First-principles data

## Ti2N2S (P6_3/mmc, No. 194)
r²SCAN results
calculated density: 4.30 g/cm^3
ΔE vs. competing phases: 34 meV per atom
E_coh: 5.99 eV per atom
DOS(E_F): 0.02 per eV per atom

## Ru4AlSi3 (I4/mmm, No. 139)
r²SCAN results
calculated density: 8.59 g/cm^3
ΔE vs. competing phases: 5 meV per atom
E_coh: 6.08 eV per atom
DOS(E_F): 0.17 per eV per atom

## Mn3MoN4 (P6_3/mmc, No. 194)
r²SCAN results
calculated density: 6.85 g/cm^3
ΔE vs. competing phases: 7 meV per atom
E_coh: 4.92 eV per atom
DOS(E_F): 0.13 per eV per atom

## Ta3NiH4 (R3c)
r²SCAN results
calculated density: 13.23 g/cm^3
ΔE vs. competing phases: 153 meV per atom
E_coh: 4.79 eV per atom
DOS(E_F): 0.51 per eV per atom

## MoCoPt2 (P-1)
r²SCAN results
calculated density: 16.07 g/cm^3
ΔE vs. competing phases: 30 meV per atom
E_coh: 5.69 eV per atom
DOS(E_F): 0.60 per eV per atom

## SrRh2Se4 (Pmmn)
r²SCAN results
calculated density: 5.97 g/cm^3
ΔE vs. competing phases: 60 meV per atom
E_coh: 4.24 eV per atom

## In2MoO3 (P1)
r²SCAN results
calculated density: 6.87 g/cm^3
ΔE vs. competing phases: 63 meV per atom
E_coh: 4.67 eV per atom
DOS(E_F): 0.13 per eV per atom

## Sr2TeO5 (C2/c, No. 15)
r²SCAN results
calculated density: 5.36 g/cm^3
ΔE vs. competing phases: 2 meV per atom
E_coh: 4.84 eV per atom

## NiF3 (nickel(III) fluoride) (C2/c, No. 15)
r2SCAN+U results
calculated density: 4.50 g/cm^3
ΔE vs. competing phases: 18 meV per atom
DOS(E_F): 0.03 per eV per atom

## Mn3RuSi (P212121)
r²SCAN results
calculated density: 7.10 g/cm^3
ΔE vs. competing phases: -22 meV per atom
E_coh: 4.50 eV per atom
DOS(E_F): 0.23 per eV per atom

## ZrTiVO6 (P2_12_12_1, No. 19)
r2SCAN+U results
calculated density: 5.04 g/cm^3

## Ti2ReIr (Fm-3m, No. 225)
r²SCAN results
calculated density: 13.30 g/cm^3
ΔE vs. competing phases: -98 meV per atom
E_coh: 6.85 eV per atom
DOS(E_F): 0.18 per eV per atom

## ZnMnO2 (Cm, No. 8)
r2SCAN+U results
calculated density: 5.04 g/cm^3

## BaMn3FeF11 (R3c, No. 161)
r²SCAN results
calculated density: 4.10 g/cm^3
ΔE vs. competing phases: 29 meV per atom
E_coh: 4.70 eV per atom

## Ca3Pm3TlCSbN (P4mm, No. 99)
r²SCAN results
calculated density: 6.10 g/cm^3
ΔE vs. competing phases: 28 meV per atom
DOS(E_F): 0.04 per eV per atom

## BiZn2RhO5 (Cmcm)
r2SCAN+rVV10 results
calculated density: 7.93 g/cm^3
ΔE vs. competing phases: 38 meV per atom
E_coh: 4.24 eV per atom
DOS(E_F): 0.07 per eV per atom